Calculated properties

Compound & Symmetry & Functional & Ratio of absorption cross-section to particle volume for a small sphere suspended in water at wavelengths of 400 to 700 nm [μm²/μm³] & Ratio of absorption cross-section to particle volume for a small sphere suspended in water at wavelengths of 700 to 1350 nm [μm²/μm³] \\
\hline
Al$_{2}$IrRh & P4/mmm & DFT-r2SCAN & 16 & 6.6 \\
In$_{3}$Mg$_{5}$ & Cmmm & DFT-r2SCAN & 5.9 & 2.1 \\
Ge$_{3}$NiSr$_{2}$ & Fmmm & DFT-r2SCAN & 15 & 6.9 \\
BiIn$_{5}$ & C2/m & DFT-r2SCAN & 6.1 & 1.9 \\